compound  system  theory  remark  dissociation energy (T = 0 K) [eV]
gas-phase dissociation MoCpH(CO)⁺ → MoCp(CO)⁺ + H  -  ωB97M-V//ωB97X-D3(BJ)  not checked against measurements  2.45
the gas-phase dissociation InMe(dmp)⁻ → InMe + dmp⁻  dmp: 3-dimethylaminopropyl  ωB97M-V//ωB97X-D3(BJ)  not checked against measurements  2.36
gas-phase dissociation InH(NEtMe)⁻ → In(NEtMe)⁻ + H  -  ωB97M-V//ωB97X-D3(BJ)  not checked against measurements  2.66
the gas-phase dissociation CoCp(N2)⁺ → Co(N2) + Cp⁺  -  ωB97M-V//ωB97X-D3(BJ)  not checked against measurements; a ground state's spin is unsure; spin-contaminated  5.23
the gas-phase dissociation InMe2(nBu)⁺ → InMe(nBu) + CH3⁺  -  ωB97M-V//ωB97X-D3(BJ)  not checked against measurements  5.00
breakup of the free Sc(NCO)₃⁻ ion into separated Sc(NCO)₂ and NCO⁻ fragments  -  ωB97M-V//ωB97X-D3(BJ)  not checked against measurements  3.66
the gas-phase dissociation GaH2(NH3)⁻ (in loosely held pieces) → GaH(NH3)⁻ (as loosely held pieces) + H  -  ωB97M-V//ωB97X-D3(BJ)  not checked against measurements  2.81
gas-phase fragmentation [SnCl₃(O₂CH)]⁺ (rearranged structure) → [SnCl₂(O₂CH)]⁺ + Cl  -  ωB97M-V//ωB97X-D3(BJ)  not checked against measurements  0.89